Task: estimate the DFT-r2SCAN result for Zn2Hg2SSe3 (P3m1) (+2.4% biaxial strain in the (0001) plane).
Answer: energy relative to the unstrained structure 8.637 meV per atom and average in-plane normal stress (+ tensile, − compressive) 2.268 GPa